DFT results

Si at a Σ = 13 (320)[001] symmetric tilt GB in face-centred cubic Cu, 0.69 nm² per solute atom by r2SCAN (remark: not checked against measurements) -> segregation energy to the free surface, referenced to a substitutional solute in bulk Cu, without solute migration to another surface site after cleavage (negative favours segregation) -0.35 eV